Calculated properties

At the BEEF-vdW level, a neutral Ge self-interstitial in Ge1 N2 Sr1 (P21/c) (32-atom supercell, referenced to the pure elements) (remark: doubtful: it includes the strain energy of another functional's geometry) shows a ΔEf of 4.5 eV.
At the DFT-PBEsol level, the (110) surface of NbPd (P4/mmm) (9.8 Å film) shows a surface formation energy of 2.4 J m⁻².
At the DFT (r2SCAN) level, the (010) surface of Fe2Pd7 (Fmmm) (11.3 Å film) shows an average nearest-neighbor distance ⟨dNN⟩ of 2.617 angstrom, a separation of the film's two opposite outermost atomic planes of 9.220 angstrom and a minimum nearest-neighbour distance of 2.594 angstrom.
At the DFT (r2SCAN) level, a Cl-for-Te substitution in La3 Ru1 Te1 (C2/m) (1-in-6 replacement) (remark: doubtful: the cells may differ in a second way, such as a distortion that only some of them made, so their differences needn't come from the stated change) shows a lattice constant a of 12.28 angstrom, a b-axis lattice constant of 4.490 angstrom, a c-axis length of 11.78 angstrom, a mean dopant-site bond length (CN = 9) of 3.608 angstrom and a volumetric strain based on volume per atom of 1.609 %.